[HSE06 on r2SCAN+rVV10 geometries] orthorhombic antipolar Hf₀.₅Zr₀.₅O₂ (space group No. 61, Pbca) containing magnesium on 6.25% of its cation sites and charge-balancing oxygen vacancies on 3.12% of its O sites, clamped to the polar phase's (001) plane at 0% biaxial strain, in its own lowest orientation, one quasi-random Hf15Zr15Mg2O62 cell (remark: not checked against measurements): shift of the highest occupied level from its position in the polar Pca2_1 film, using anion alignment = -0.06 eV, conduction-band-minimum shift from the polar Pca21 film's value, anion-aligned = -0.10 eV
[HSE06 on r2SCAN+rVV10 geometries] tetragonal P42/nmc HfO₂ with Ti substituting 6.25% of the cations, clamped to the polar phase's (001) plane at 0% biaxial strain, in its own lowest orientation, one quasi-random Hf30Ti2O64 cell (remark: not checked against measurements; the tetragonal cell is distorted, and is tetragonal only on average): shift of the highest occupied level from its position in the polar Pca2_1 film, using anion alignment = -0.13 eV, conduction-band-minimum shift from the polar Pca21 film's value, anion-aligned = 0.26 eV
[HSE06 on r2SCAN+rVV10 geometries] polar orthorhombic (Pca21) Hf₀.₅Zr₀.₅O₂ with N on 3.12% of the anion sites and compensating vacancies on 1.56% of the O sites, clamped to the polar phase's (001) plane at 0% biaxial strain, in its own lowest orientation, one quasi-random Hf16Zr16O61N2 cell (remark: not checked against measurements): shift of the highest occupied level from its position in the polar Pca2_1 film, using anion alignment = 0.00 eV, conduction-band-minimum shift from the polar Pca21 film's value, anion-aligned = 0.00 eV
[HSE06 on r2SCAN+rVV10 geometries] zinc-doped ZrO₂ in the polar Pca2_1 phase, Zn on 3.12% of cation sites with compensating V_O on 1.56% of O sites, clamped to the polar phase's (111) plane at -2% biaxial strain, in its own lowest orientation, one quasi-random Zr31ZnO63 cell (remark: not checked against measurements): shift of the highest occupied level from its position in the polar Pca2_1 film, using anion alignment = 0.00 eV, conduction-band-minimum shift from the polar Pca21 film's value, anion-aligned = 0.00 eV
[HSE06 on r2SCAN+rVV10 geometries] monoclinic P21/c ZrO₂ with 6.25% cation-site Mg doping and 3.12% of O sites vacant for charge compensation, clamped to the polar phase's (001) plane at +2% biaxial strain, in its own lowest orientation, one quasi-random Zr30Mg2O62 cell (remark: not checked against measurements): shift of the highest occupied level from its position in the polar Pca2_1 film, using anion alignment = -0.04 eV, conduction-band-minimum shift from the polar Pca21 film's value, anion-aligned = -0.12 eV
[HSE06 on r2SCAN+rVV10 geometries] polar orthorhombic (Pca21) HfO2 with Nd on 6.25% of the cation sites and compensating vacancies on 1.56% of the O sites, clamped to the polar phase's (001) plane at 0% biaxial strain, in its own lowest orientation, one quasi-random Hf30Nd2O63 cell (remark: not checked against measurements; 4f levels left out): shift of the highest occupied level from its position in the polar Pca2_1 film, using anion alignment = 0.00 eV, conduction-band-minimum shift from the polar Pca21 film's value, anion-aligned = 0.00 eV
[HSE06 on r2SCAN+rVV10 geometries] antipolar Pbca-HfO₂ with 12.5% of the host cations replaced by cerium, clamped to the polar phase's (111) plane at +2% biaxial strain, in its own lowest orientation, one quasi-random Hf28Ce4O64 cell (remark: not checked against measurements): shift of the highest occupied level from its position in the polar Pca2_1 film, using anion alignment = -0.05 eV, conduction-band-minimum shift from the polar Pca21 film's value, anion-aligned = 0.02 eV
[HSE06 on r2SCAN+rVV10 geometries] monoclinic P21/c ZrO₂ with 6.25% cation-site Er doping and 1.56% of O sites vacant for charge compensation, clamped to the polar phase's (001) plane at -2% biaxial strain, in its own lowest orientation, one quasi-random Zr30Er2O63 cell (remark: not checked against measurements; 4f levels left out): shift of the highest occupied level from its position in the polar Pca2_1 film, using anion alignment = -0.14 eV, conduction-band-minimum shift from the polar Pca21 film's value, anion-aligned = 0.17 eV
[HSE06 on r2SCAN+rVV10 geometries] barium-doped ZrO₂ in the polar Pca2_1 phase, Ba on 6.25% of cation sites with compensating V_O on 3.12% of O sites, clamped to the polar phase's (001) plane at +2% biaxial strain, in its own lowest orientation, one quasi-random Zr30Ba2O62 cell (remark: not checked against measurements): shift of the highest occupied level from its position in the polar Pca2_1 film, using anion alignment = -0.03 eV, conduction-band-minimum shift from the polar Pca21 film's value, anion-aligned = 0.08 eV
[HSE06 on r2SCAN+rVV10 geometries] monoclinic (P21/c) Hf0.5Zr0.5O2 with Ba on 6.25% of the cation sites and compensating vacancies on 3.12% of the O sites, clamped to the polar phase's (111) plane at 0% biaxial strain, in its own lowest orientation, one quasi-random Hf15Zr15Ba2O62 cell (remark: not checked against measurements): shift of the highest occupied level from its position in the polar Pca2_1 film, using anion alignment = 0.00 eV, conduction-band-minimum shift from the polar Pca21 film's value, anion-aligned = -0.12 eV